{"compound": "Sc3TeS", "space_group": "P21/m", "method": "r²SCAN", "unscreened intraband plasma energy [eV]": 2.27, "smallest eigenvalue of the unscreened plasma frequency tensor [eV]": 1.75, "energy of the lowest-lying plasmon [eV]": 17.63, "plasmonic quality factor −ε1/ε2 at 633 nm": 0.11, "total solar absorptance of an opaque surface [%]": 51, "daylight transmission at 10 nm thickness [%]": 39}
{"compound": "CaIn3", "space_group": "P63/mmc", "method": "r²SCAN", "unscreened intraband plasma energy [eV]": 5.70, "smallest eigenvalue of the unscreened plasma frequency tensor [eV]": 5.58, "energy of the lowest-lying plasmon [eV]": 11.33, "plasmonic quality factor −ε1/ε2 at 633 nm": 1.5, "total solar absorptance of an opaque surface [%]": 21, "daylight transmission at 10 nm thickness [%]": 23}
{"compound": "Sr2In3Ge2", "space_group": "C2/m", "method": "r²SCAN", "unscreened intraband plasma energy [eV]": 4.15, "smallest eigenvalue of the unscreened plasma frequency tensor [eV]": 3.72, "energy of the lowest-lying plasmon [eV]": 12.06, "plasmonic quality factor −ε1/ε2 at 633 nm": 0.27, "total solar absorptance of an opaque surface [%]": 35, "daylight transmission at 10 nm thickness [%]": 21}
{"compound": "AuSn3", "space_group": "I4/mmm", "method": "r²SCAN", "unscreened intraband plasma energy [eV]": 7.90, "smallest eigenvalue of the unscreened plasma frequency tensor [eV]": 4.02, "energy of the lowest-lying plasmon [eV]": 11.93, "plasmonic quality factor −ε1/ε2 at 633 nm": 1.2, "total solar absorptance of an opaque surface [%]": 18, "daylight transmission at 10 nm thickness [%]": 12}
{"compound": "CaLaPdZn", "space_group": "F-43m", "method": "r²SCAN", "unscreened intraband plasma energy [eV]": 4.59, "energy of the lowest-lying plasmon [eV]": 10.46, "total solar absorptance of an opaque surface [%]": 42, "daylight transmission at 10 nm thickness [%]": 31, "mean imaginary part of the interband dielectric function from 800 to 2500 nm": 26}
{"compound": "CaLaRh2Al4", "space_group": "Amm2", "method": "r²SCAN", "unscreened intraband plasma energy [eV]": 3.74, "smallest eigenvalue of the unscreened plasma frequency tensor [eV]": 3.21, "energy of the lowest-lying plasmon [eV]": 14.12, "plasmonic quality factor −ε1/ε2 at 633 nm": 0.27, "total solar absorptance of an opaque surface [%]": 41, "daylight transmission at 10 nm thickness [%]": 36}
{"compound": "Ca2Pt4Ga3As", "space_group": "P-4m2, no. 115", "method": "r²SCAN", "unscreened intraband plasma energy [eV]": 3.29, "smallest eigenvalue of the unscreened plasma frequency tensor [eV]": 1.79, "energy of the lowest-lying plasmon [eV]": 13.42, "plasmonic quality factor −ε1/ε2 at 633 nm": 0.75, "total solar absorptance of an opaque surface [%]": 35, "daylight transmission at 10 nm thickness [%]": 31}
{"compound": "TiPdCuAu", "space_group": "I-4m2, no. 119", "method": "r²SCAN", "unscreened intraband plasma energy [eV]": 4.04, "smallest eigenvalue of the unscreened plasma frequency tensor [eV]": 2.63, "energy of the lowest-lying plasmon [eV]": 11.16, "total solar absorptance of an opaque surface [%]": 45, "daylight transmission at 10 nm thickness [%]": 18, "spectral width of the hyperbolic regime [eV]": 0.00}
{"compound": "SrCa2Au3", "space_group": "Cmmm, no. 65", "method": "r²SCAN", "unscreened intraband plasma energy [eV]": 6.02, "smallest eigenvalue of the unscreened plasma frequency tensor [eV]": 5.91, "energy of the lowest-lying plasmon [eV]": 10.71, "plasmonic quality factor −ε1/ε2 at 633 nm": 1.2, "total solar absorptance of an opaque surface [%]": 33, "daylight transmission at 10 nm thickness [%]": 63}
{"compound": "Ca3Au2Bi", "space_group": "P-3m1", "method": "r²SCAN", "unscreened intraband plasma energy [eV]": 2.56, "smallest eigenvalue of the unscreened plasma frequency tensor [eV]": 1.98, "energy of the lowest-lying plasmon [eV]": 10.83, "plasmonic quality factor −ε1/ε2 at 633 nm": 0.30, "total solar absorptance of an opaque surface [%]": 45, "daylight transmission at 10 nm thickness [%]": 33}
{"compound": "Ni2PtGe", "space_group": "P4/mmm, no. 123", "method": "r²SCAN", "unscreened intraband plasma energy [eV]": 2.57, "smallest eigenvalue of the unscreened plasma frequency tensor [eV]": 2.41, "energy of the lowest-lying plasmon [eV]": 17.53, "plasmonic quality factor −ε1/ε2 at 633 nm": 0.24, "total solar absorptance of an opaque surface [%]": 37, "daylight transmission at 10 nm thickness [%]": 13}
{"compound": "HfTiCoNi", "space_group": "F-43m, no. 216", "method": "r²SCAN", "unscreened intraband plasma energy [eV]": 4.34, "energy of the lowest-lying plasmon [eV]": 14.75, "total solar absorptance of an opaque surface [%]": 45, "daylight transmission at 10 nm thickness [%]": 30, "mean imaginary part of the interband dielectric function from 800 to 2500 nm": 35}
{"compound": "Sc2ZrZnN", "space_group": "P4/mmm", "method": "r²SCAN", "unscreened intraband plasma energy [eV]": 3.18, "smallest eigenvalue of the unscreened plasma frequency tensor [eV]": 2.73, "energy of the lowest-lying plasmon [eV]": 9.03, "total solar absorptance of an opaque surface [%]": 52, "daylight transmission at 10 nm thickness [%]": 20, "spectral width of the hyperbolic regime [eV]": 0.05}
{"compound": "CrFeNi2", "space_group": "P4/mmm, no. 123", "method": "r²SCAN", "unscreened intraband plasma energy [eV]": 3.36, "smallest eigenvalue of the unscreened plasma frequency tensor [eV]": 3.27, "energy of the lowest-lying plasmon [eV]": 11.52, "plasmonic quality factor −ε1/ε2 at 633 nm": 0.11, "total solar absorptance of an opaque surface [%]": 35, "daylight transmission at 10 nm thickness [%]": 10}
{"compound": "La5Ru2Ag", "space_group": "I4/mcm, no. 140", "method": "r²SCAN", "unscreened intraband plasma energy [eV]": 2.59, "smallest eigenvalue of the unscreened plasma frequency tensor [eV]": 2.45, "energy of the lowest-lying plasmon [eV]": 10.60, "plasmonic quality factor −ε1/ε2 at 633 nm": 0.27, "total solar absorptance of an opaque surface [%]": 37, "daylight transmission at 10 nm thickness [%]": 21}
{"compound": "ScPtCuAl", "space_group": "F-43m, no. 216", "method": "r²SCAN", "unscreened intraband plasma energy [eV]": 5.26, "energy of the lowest-lying plasmon [eV]": 15.04, "plasmonic quality factor −ε1/ε2 at 633 nm": 0.84, "total solar absorptance of an opaque surface [%]": 41, "daylight transmission at 10 nm thickness [%]": 47, "mean imaginary part of the interband dielectric function from 800 to 2500 nm": 26}
{"compound": "NiAs-type IrSn", "space_group": "P63/mmc", "method": "r²SCAN", "unscreened intraband plasma energy [eV]": 6.45, "smallest eigenvalue of the unscreened plasma frequency tensor [eV]": 5.25, "energy of the lowest-lying plasmon [eV]": 16.29, "plasmonic quality factor −ε1/ε2 at 633 nm": 0.51, "total solar absorptance of an opaque surface [%]": 39, "daylight transmission at 10 nm thickness [%]": 31}
{"compound": "CaIrGa3", "space_group": "I4mm, no. 107", "method": "r²SCAN", "unscreened intraband plasma energy [eV]": 5.66, "smallest eigenvalue of the unscreened plasma frequency tensor [eV]": 5.14, "energy of the lowest-lying plasmon [eV]": 14.20, "plasmonic quality factor −ε1/ε2 at 633 nm": 0.87, "total solar absorptance of an opaque surface [%]": 32, "daylight transmission at 10 nm thickness [%]": 29}
{"compound": "Sr2NiRh3Ga4", "space_group": "P-4m2, no. 115", "method": "r²SCAN", "unscreened intraband plasma energy [eV]": 3.76, "smallest eigenvalue of the unscreened plasma frequency tensor [eV]": 3.04, "energy of the lowest-lying plasmon [eV]": 13.01, "plasmonic quality factor −ε1/ε2 at 633 nm": 0.52, "total solar absorptance of an opaque surface [%]": 35, "daylight transmission at 10 nm thickness [%]": 30}
{"compound": "NiCu5", "space_group": "Cm, no. 8", "method": "r²SCAN", "unscreened intraband plasma energy [eV]": 6.58, "smallest eigenvalue of the unscreened plasma frequency tensor [eV]": 6.51, "plasmonic quality factor −ε1/ε2 at 633 nm": 0.78, "total solar absorptance of an opaque surface [%]": 28, "daylight transmission at 10 nm thickness [%]": 28, "spectral width of the hyperbolic regime [eV]": 0.00}
{"compound": "CsCl-type YZn", "method": "r²SCAN", "unscreened intraband plasma energy [eV]": 4.45, "energy of the lowest-lying plasmon [eV]": 12.77, "total solar absorptance of an opaque surface [%]": 48, "daylight transmission at 10 nm thickness [%]": 26, "mean imaginary part of the interband dielectric function from 800 to 2500 nm": 12}
{"compound": "Sc2RuPt", "space_group": "P4/mmm", "method": "r²SCAN", "unscreened intraband plasma energy [eV]": 4.32, "smallest eigenvalue of the unscreened plasma frequency tensor [eV]": 3.90, "energy of the lowest-lying plasmon [eV]": 11.79, "plasmonic quality factor −ε1/ε2 at 633 nm": 0.40, "total solar absorptance of an opaque surface [%]": 40, "daylight transmission at 10 nm thickness [%]": 35}
{"compound": "MgZrZn6", "space_group": "Amm2, no. 38", "method": "r²SCAN", "unscreened intraband plasma energy [eV]": 4.67, "smallest eigenvalue of the unscreened plasma frequency tensor [eV]": 4.38, "energy of the lowest-lying plasmon [eV]": 13.77, "plasmonic quality factor −ε1/ε2 at 633 nm": 0.10, "total solar absorptance of an opaque surface [%]": 38, "daylight transmission at 10 nm thickness [%]": 17}
{"compound": "Ti2NiRu", "space_group": "P4/mmm, no. 123", "method": "r²SCAN", "unscreened intraband plasma energy [eV]": 3.55, "smallest eigenvalue of the unscreened plasma frequency tensor [eV]": 3.15, "energy of the lowest-lying plasmon [eV]": 14.35, "total solar absorptance of an opaque surface [%]": 45, "daylight transmission at 10 nm thickness [%]": 20, "spectral width of the hyperbolic regime [eV]": 0.00}
{"compound": "La6CoGa2", "space_group": "P-62m, no. 189", "method": "r²SCAN", "unscreened intraband plasma energy [eV]": 2.41, "smallest eigenvalue of the unscreened plasma frequency tensor [eV]": 1.99, "energy of the lowest-lying plasmon [eV]": 10.82, "plasmonic quality factor −ε1/ε2 at 633 nm": 0.35, "total solar absorptance of an opaque surface [%]": 33, "daylight transmission at 10 nm thickness [%]": 20}
{"compound": "Sc2VRu3", "space_group": "Cmmm, no. 65", "method": "r²SCAN", "unscreened intraband plasma energy [eV]": 4.89, "smallest eigenvalue of the unscreened plasma frequency tensor [eV]": 4.59, "energy of the lowest-lying plasmon [eV]": 10.90, "total solar absorptance of an opaque surface [%]": 41, "daylight transmission at 10 nm thickness [%]": 13, "spectral width of the hyperbolic regime [eV]": 0.00}
{"compound": "TaNb3Mn4", "space_group": "P4/mmm, no. 123", "method": "r²SCAN", "unscreened intraband plasma energy [eV]": 4.87, "smallest eigenvalue of the unscreened plasma frequency tensor [eV]": 4.56, "energy of the lowest-lying plasmon [eV]": 10.99, "total solar absorptance of an opaque surface [%]": 41, "daylight transmission at 10 nm thickness [%]": 9, "spectral width of the hyperbolic regime [eV]": 0.00}
{"compound": "SrAlGe3", "space_group": "I4mm", "method": "r²SCAN", "unscreened intraband plasma energy [eV]": 6.15, "smallest eigenvalue of the unscreened plasma frequency tensor [eV]": 1.52, "energy of the lowest-lying plasmon [eV]": 14.03, "total solar absorptance of an opaque surface [%]": 38, "daylight transmission at 10 nm thickness [%]": 21, "spectral width of the hyperbolic regime [eV]": 0.99}
{"compound": "RbKPb2Bi2", "space_group": "Imm2, no. 44", "method": "r2SCAN+rVV10", "unscreened intraband plasma energy [eV]": 3.91, "smallest eigenvalue of the unscreened plasma frequency tensor [eV]": 0.50, "energy of the lowest-lying plasmon [eV]": 10.77, "plasmonic quality factor −ε1/ε2 at 633 nm": 1.2, "total solar absorptance of an opaque surface [%]": 30, "daylight transmission at 10 nm thickness [%]": 34}
{"compound": "Pt12AuIn3", "space_group": "P4/mmm, no. 123", "method": "r²SCAN", "unscreened intraband plasma energy [eV]": 4.25, "smallest eigenvalue of the unscreened plasma frequency tensor [eV]": 3.58, "energy of the lowest-lying plasmon [eV]": 23.23, "plasmonic quality factor −ε1/ε2 at 633 nm": 0.35, "total solar absorptance of an opaque surface [%]": 33, "daylight transmission at 10 nm thickness [%]": 19}
{"compound": "BaZn3", "space_group": "P63/mmc, no. 194", "method": "r²SCAN", "unscreened intraband plasma energy [eV]": 3.51, "smallest eigenvalue of the unscreened plasma frequency tensor [eV]": 1.55, "energy of the lowest-lying plasmon [eV]": 9.09, "total solar absorptance of an opaque surface [%]": 42, "daylight transmission at 10 nm thickness [%]": 20, "spectral width of the hyperbolic regime [eV]": 0.15}
{"compound": "ZnGe2P", "space_group": "Pmm2, no. 25", "method": "r²SCAN", "unscreened intraband plasma energy [eV]": 3.60, "smallest eigenvalue of the unscreened plasma frequency tensor [eV]": 2.06, "energy of the lowest-lying plasmon [eV]": 16.25, "total solar absorptance of an opaque surface [%]": 61, "daylight transmission at 10 nm thickness [%]": 45, "spectral width of the hyperbolic regime [eV]": 0.72}